Computed values

r2SCAN+rVV10 predicts that wurtzite Al0.67Sc0.33N co-doped with Mg (8.33% of cation sites) and Si (8.33% of cation sites) (relaxed lattice parameters and positions (zero stress), one Al24Sc16Si4Mg4N48 SQS, no configurational averaging) has a CN_eff(Mg) of 4.0, a mean bond length of magnesium atoms of 2.062 Å, a CN_eff(N) of 3.6 and a mean bond length of nitrogen atoms of 1.934 Å.

optB88-vdW//r2SCAN+rVV10 predicts that tetrakis(dimethylamido)hafnium adsorbed on a full inhibitor layer of 3-hexyne (bound by hexyne + H* → C6H11*; 2.5 per nm²), less one molecule per cell, on OH-terminated amorphous HfO2 (6.7 OH nm⁻²) (slab cell with a surface area of 1.19 nm²) (remark: not checked against measurements; one patch of a glass that a learned potential made) has a ΔE_ads for the molecularly adsorbed state (negative = stable) of -1.31 eV.

scalar-relativistic MP2 gives an isolated pair of neutral B and V atoms (lowest electronic state found, spin-unrestricted) (remark: unlike r2SCAN's) a net number of unpaired electrons at 0.125 Å of 2, a net number of unpaired electrons at 0.15 Å of 2, a net number of unpaired electrons at 0.2 Å of 2, a net number of unpaired electrons at 0.25 Å of 2, a net number of unpaired electrons at 0.3 Å of 2 and a net number of unpaired electrons at 0.35 Å of 2.

GGA-PBEsol predicts that the (22-45)[1-100] symmetric tilt grain boundary in hcp Ru (remark: not checked against measurements) has a separation work of 5.32 J/m^2.